compound	symmetry	system	theory	result	lab value
CoNi2	Cmcm	(001) surface	r2SCAN	surface energy σ 2.22 J/m²	-
trigonal Mg5RuTe36O78	P3	-	HSE06	theoretical electronic band gap 2.10 eV	-
AgMg7Hg23BS32	Cm	-	HSEsol	formation energy per atom -0.54 eV atom⁻¹	-
(001) tetragonal PdBi2 surface	-	-	r2SCAN	surface energy σ 0.20 J/m²	-
trigonal ordered Cs1.5K0.5TeO3	P321	-	r2SCAN	electron effective mass in the lightest direction 1.42 m0; effective electron mass mn* in the direction of largest mass 5.30 m0; vertical energy gap from the conduction band edge to the next band up 1.06 eV; closest approach in energy of the next band to the lowest conduction band in the vicinity of the CBM 0.55 eV; splitting between the spin-up and spin-down conduction band minima 0.00 eV; hole effective mass in the lightest direction 1.76 m0	-
V3O2Te4	C2/m	-	r²SCAN+rVV10	average volume per atom 23.6 A^3/atom	-
Gd2O3	R-3c	-	HSE06	theoretical electronic band gap 5.55 eV	Gd2O3 (Ia-3): band gap 5.3 eV (approximate)
Cs2ZnHf5N8	P2/m	-	r2SCAN	formation energy per atom -1.35 eV atom⁻¹	-
rhombohedral CsK2Cu3P2	R-3m	-	r2SCAN	volumetric mass density 3.92 g/cc; energy above the convex hull of competing phases -19 meV/atom; energy of cohesion 3.03 eV atom⁻¹	-
hexagonal Ba2RhZn	P6_3/mmc	-	r²SCAN+rVV10	volumetric mass density 5.25 g/cc; energy above the convex hull of competing phases -32 meV/atom; energy of cohesion 3.31 eV atom⁻¹; density of states at the Fermi energy 0.76 per eV per atom	-
tetragonal ordered Mg0.75Zn0.25O	I4/mmm	-	r2SCAN	average volume per atom 9.4 A^3/atom	-
Rb6Cu3MnTa2Se4S8	Fddd	-	r2SCAN	theoretical electronic band gap 0.61 eV	-
alpha-germanium monoselenide	Pnma	-	r²SCAN+D4	magnetic moment per atom 0.00 μB/atom	-
monoclinic Zr12Ni13Si11	Pm	-	r2SCAN	elastic shear modulus 96 GPa; Young modulus 243 GPa	-
(10-10) hexagonal CeNi3 surface	P6_3/mmc	spin-restricted	r²SCAN+rVV10	surface energy σ 1.83 J/m²	-
orthorhombic Ba3Cu(PF6)8	Amm2	-	HSE06+D3	volumetric mass density 2.96 g/cc; energy above the convex hull of competing phases 41 meV/atom	-